When the third transition state in the aqueous cleavage of the Si-Si bond of SiH(OH)-Si on an edge of a ten-atom cage cut from silicon and capped with H, as on a (100) face (a cluster model of silicon) by HF2⁻ with NH4⁺ (3 further explicit waters, etchant at 1 mol/L, its parts already together, associative path; at this point: 2 H transfers) is calculated with B3LYP-D4/C-PCM, the distance between the central Si and the leaving Si is 4.176 Å and the magnitude of the imaginary frequency ν‡ is 818 cm^-1. When the Mo/o-Hf0.5Zr0.5O2/Mo stack in short circuit ((001)-oriented Pca2_1 film, (110)-oriented metal) (8 cation planes thick, ordered alloy, bcc Mo strained to fit the film, abrupt single-domain model, polarization counted from cubic fluorite, with W in place of the metal of the electrode's first plane at its top interface, at the bottom electrode) is calculated with PBEsol on r2SCAN+rVV10 geometries (remark: the same calculation in r2SCAN+rVV10 missed its lab check; includes any change in the interface's bonding), the change in the interfacial barrier E_C − E_F on ferroelectric switching (P away from minus toward the electrode) is -0.04 eV. When the reaction MoO2(acac)2* → MoO(acac)2* + O* on Mo(321) precovered with 5.4 CH3 per nm² (1.67 nm² cell, acac: acetylacetonate) is calculated with harmonic transition-state theory on RPBE//rev-vdW-DF2 (remark: the layer rearranges into a higher form than its reference, and a lower one may exist; the barrier may be far too high, as the path may not begin at the reactant's lowest pose; the search may have missed a lower arrangement of the layer; may be too fast, as any rise to the separated fragments isn't counted), the base-10 logarithm of the forward reaction rate constant in s⁻¹ at 200 °C is 3.6, the base-10 logarithm of the forward reaction rate constant in s⁻¹ at 300 °C is 5.4 and the base-10 logarithm of the forward reaction rate constant in s⁻¹ at 400 °C is 6.6. We ran HSE06 hybrid DFT on a Si vacancy close to the interface of a Si0.5Ge0.5 epilayer pseudomorphically strained to Si(001) (2.0 Å into the Si from interface 1, at a site bonded to 4 Si) (remark: one site in one model; this method missed its lab check) and found that its isotropic HFCC (29Si) of the atom with the largest spin population, charge state -1 is -390.1 MHz.